First-principles data

formula  case  functional  remark  result
Si(100)-(2×1), with one NH2 and one H on each dimer, and every NH2 on the same side of the row  band of the rock of NH2 bonded to Hf and Si (one mode per cell) at the reacting site after the step N-H* + HfCl4 → N-HfCl3* + HCl, 1.2 nm² cell  rev-vdW-DF2  not checked against measurements; the product may have lower forms  infrared intensity (per cell, field normal to the surface) 0.0 km/mol
β-Si3N4(0001) with 6.0 NH2 and 6.0 NH per nm²  band of the antisymmetric deformation of CH3 bonded to O (6 modes per cell) at the reacting site after the step N-H* + Hf(OMe)4 → N-Hf(OMe)3* + MeOH, 1.5 nm² cell  DFT (PBEsol)  not checked against measurements; the product may have lower forms; rough, from few k-points  infrared intensity (per cell, summed over both in-plane directions) 23 km/mol
hydroxylated α-cristobalite SiO2(101) (single silanols, 4.9 OH/nm²)  band of the twist of CH2 bonded to two C (one mode per cell) at the reacting site after the step O-H* + Si(nPr)Cl3 → O-Si(nPr)Cl2* + HCl, simulation cell of 1.6 nm²  r2SCAN+rVV10  not checked against measurements; the product may have lower forms  infrared intensity (per cell, field normal to the surface) 0.0 km/mol